DFT results

r2SCAN+rVV10 predicts that monoclinic K<sub>3</sub>HfS<sub>3</sub> (space group C2/m) has a G of 11 GPa and a Young modulus of 28 GPa.